{"compound": "monoclinic HfO2", "space_group": "P21/c", "system": "Os on Hf's site, net spin 2 μB at charge 0 and 1 μB at charge -1", "method": "DD-r²SCAN", "remark": "the carrier changes its orbital on the way; such barriers missed their lab check, and real ones can be far lower", "classical capture barrier from the configuration-coordinate curves (electron capture at charge 0) [eV]": 0.89, "Marcus capture barrier (electron capture at charge 0) [eV]": 0.82}